DFT results

Within PET-OMAD-S (machine-learned potential), Ga5AlSb6 (space group P3m1) is found to have a formation enthalpy of -0.12 eV per atom.
WSi2 (space group P6/mmm) was studied in WC, where its formation enthalpy equals 0.27 eV per atom. Experimentally, WSi2 (I4/mmm) has a formation enthalpy of -92.885 kJ/mol, or -0.32089 eV/atom.
RhCoPtAl3 (space group P4mm) was studied in vdW-DF2 (remark: doubtful: it includes the strain energy of another functional's geometry), where its formation enthalpy equals -0.79 eV per atom.
Within DFT-r2SCAN, Y3Sc2Al3N8 (space group Cm) is found to have a formation enthalpy of -1.70 eV per atom.
ScBa2BiO6 (space group P4/mmm) (P4/mmm ordered phase, 67% dissimilar pairs) was studied in r²SCAN+rVV10 (remark: doubtful: it includes the strain energy of another functional's geometry), where its formation enthalpy equals -2.75 eV per atom.
Hf2Si3C3Sn2 (space group R3m) was studied in MACE-MPA-0 (machine-learned potential), where its formation enthalpy equals 0.23 eV per atom.
Within DFT-PBEsol, BaMnO2S (space group P4/mmm) is found to have a formation enthalpy of -1.57 eV per atom.
Within DFT-PBEsol, SnSi2 (space group Fm-3m) is found to have a formation enthalpy of 0.69 eV per atom.
Within DFT-r2SCAN, Hf3Nb2S10 (space group I4/mmm) is found to have a formation enthalpy of -1.11 eV per atom.
willemite-II Si3N4 was studied in SevenNet-0+D3(BJ) (machine-learned potential), where its formation enthalpy equals -1.20 eV per atom. Experimentally, Si3N4 (β, P63) has a formation enthalpy of -852 kJ/mol.
Within DFT-PBEsol, SrCaZr2O6 (space group P4/mmm) (remark: doubtful: it includes the strain energy of another functional's geometry) is found to have a formation enthalpy of -3.37 eV per atom.
PbRuP2 (space group R3m) was studied in DFT-PBEsol, where its formation enthalpy equals 0.11 eV per atom.